Computed values

[r²SCAN] amorphous Ga-Zn oxide (Ga:Zn = 1:5), O atom (bonded to 5 Zn; 2.91 Å from the defect) at interstitial H (charge +1; as a hydroxyl; nearest metals Zn at 2.4 Å, Zn at 2.5 Å, Zn at 2.5 Å, Zn at 2.6 Å and Zn at 2.8 Å) (remark: such values missed their lab check; a learned potential made the glass; includes a lasting rearrangement of the glass): ¹⁷O quadrupolar coupling constant C_Q = 2.81 MHz, electric-field-gradient (EFG) asymmetry η = 0.07
[LAK on r²SCAN geometries] amorphous Ga-Zn-O with Ga:Zn = 2:1, O atom (bonded to 2 Ga and 1 Zn; 3.08 Å from the defect) at an O vacancy (charge +2; the missing O was bonded to 3 Ga; nearest metals Ga at 2.0 Å, Ga at 2.5 Å, Ga at 3.1 Å, Ga at 3.5 Å and Ga at 3.5 Å) (remark: such values missed their lab check; a learned potential made the glass): ¹⁷O quadrupolar coupling constant C_Q = 5.58 MHz
[r²SCAN] amorphous In-Ga-O with In:Ga = 2:1, O atom (bonded to 3 Ga at 1.81 to 2.00 Å), defect-free, quenched sample 6 (remark: such values missed their lab check; a learned potential made the glass): ¹⁷O quadrupolar coupling constant C_Q = 5.32 MHz, electric-field-gradient (EFG) asymmetry η = 0.64
[LAK on r²SCAN geometries] amorphous In-Ga-O with In:Ga = 1:5, O atom (bonded to 1 In and 2 Ga; 2.97 Å from the defect) at an O vacancy (charge 0; the missing O was bonded to 1 In and 2 Ga; nearest metals Ga at 1.5 Å, Ga at 1.7 Å, In at 2.2 Å, Ga at 3.5 Å and Ga at 3.6 Å) (remark: such values missed their lab check; a learned potential made the glass): ¹⁷O quadrupolar coupling constant C_Q = 4.63 MHz
[LAK on r²SCAN geometries] amorphous InGaZnO_x (In/Ga/Zn molar ratio 1/4/1), O atom (bonded to 2 Ga and 1 Zn; 3.31 Å from the defect) at an O vacancy holding two H (charge +2; as one H on metal and a hydroxyl; the missing O was bonded to 2 Ga and 1 Zn; nearest metals Ga at 1.9 Å, Ga at 2.2 Å, Zn at 2.6 Å, Ga at 3.0 Å and Ga at 3.6 Å) (remark: such values missed their lab check; a learned potential made the glass): ¹⁷O quadrupolar coupling constant C_Q = 3.20 MHz
[r²SCAN] amorphous Ga-Zn-O with Ga:Zn = 1:1, O atom (neighbours Zn at 1.98 Å (which has 4 O), Zn at 1.98 Å (4 O), Zn at 2.01 Å (4 O), Zn at 2.03 Å (4 O); 2.69 Å from the defect) at an O vacancy (charge +2; the missing O was bonded to 1 Ga and 2 Zn; nearest metals Zn at 1.9 Å, Ga at 2.4 Å, Zn at 2.4 Å, Ga at 2.7 Å and Zn at 2.8 Å) (remark: such values missed their lab check; a learned potential made the glass): ¹⁷O quadrupolar coupling constant C_Q = -2.20 MHz, electric-field-gradient (EFG) asymmetry η = 0.77
[HSE06 on r²SCAN geometries] amorphous InGaZnO_x (In/Ga/Zn molar ratio 1/3/6), O atom (bonded to 1 Ga and 3 Zn; 3.83 Å from the defect) at an O vacancy (charge +2; the missing O was bonded to 1 Ga and 2 Zn; nearest metals Zn at 2.3 Å, Zn at 2.4 Å, Zn at 2.9 Å, Ga at 3.0 Å and Ga at 3.1 Å) (remark: such values missed their lab check; a learned potential made the glass; includes a lasting rearrangement of the glass): ¹⁷O quadrupolar coupling constant C_Q = -4.71 MHz
[LAK on r²SCAN geometries] amorphous In-Ga-Zn oxide (In:Ga:Zn = 2:1:1), O atom (bonded to 3 In and 1 Ga; to 2 In and 1 Ga without the defect; 2.16 Å from the defect) at an O vacancy (charge +2; the missing O was bonded to 1 In and 2 Ga; nearest metals Ga at 1.7 Å, Ga at 2.2 Å, In at 2.3 Å, Zn at 3.1 Å and In at 3.3 Å) (remark: such values missed their lab check; a learned potential made the glass; includes a lasting rearrangement of the glass): ¹⁷O quadrupolar coupling constant C_Q = -1.67 MHz
[HSE06 on r²SCAN geometries] amorphous In-Ga-Zn oxide (In:Ga:Zn = 2:3:1), O atom (bonded to 1 In and 3 Ga; 3.99 Å from the defect) at an O vacancy (charge +2; the missing O was bonded to 2 In and 2 Ga; nearest metals Ga at 2.2 Å, In at 2.4 Å, In at 2.5 Å, Ga at 3.0 Å and Ga at 3.3 Å) (remark: such values missed their lab check; a learned potential made the glass): ¹⁷O quadrupolar coupling constant C_Q = 3.08 MHz
[r²SCAN] amorphous InGaZnO_x (In/Ga/Zn molar ratio 3/1/1), O atom (bonded to 2 In and 1 Ga; 2.83 Å from the defect) at an O vacancy (charge 0; the missing O was bonded to 1 In and 2 Ga; nearest metals In at 1.5 Å, Ga at 1.6 Å, Ga at 2.4 Å, Zn at 2.7 Å and In at 3.4 Å) (remark: such values missed their lab check; a learned potential made the glass): ¹⁷O quadrupolar coupling constant C_Q = 4.32 MHz, electric-field-gradient (EFG) asymmetry η = 0.71
[HSE06 on r²SCAN geometries] Ga₂O₃ in the amorphous phase, O atom (bonded to 3 Ga at 1.84 to 1.95 Å), defect-free, quenched sample 6 (remark: such values missed their lab check; a learned potential made the glass): ¹⁷O quadrupolar coupling constant C_Q = 5.07 MHz
[HSE06 on r²SCAN geometries] amorphous In-Zn oxide (In:Zn = 2:1), O atom (bonded to 2 In and 1 Zn at 1.91 to 2.26 Å), defect-free, quenched sample 4 (remark: such values missed their lab check; a learned potential made the glass): ¹⁷O quadrupolar coupling constant C_Q = 3.81 MHz